| formula | symmetry | functional | theoretical bandgap [eV] |
|---|---|---|---|
| C1 Nb2 Zr1 | P6_3/mmc | LDA | 0.00 |